Rh2O3(II)-type Ga₂O₃ was studied in r2SCAN, where its electron polaron coupling constant α equals 1.13, its electron polaron binding energy equals 90 meV, its electron polaron mass equals 0.29 m_0 and its averaged LO-phonon energy E_LO equals 78 meV.